First-principles data

ScCuF6 (R-3m)
functional: r²SCAN0
calculated electronic band gap: 4.07 eV